First-principles data

According to r2SCAN+rVV10, a neutral Pb vacancy (site 1 of 3) in Pb4Sn4Se3Te5 in Cm (32-atom cell, from the pure elements) (remark: doubtful: it includes the strain energy of another functional's geometry) has a formation enthalpy of 1.7 eV.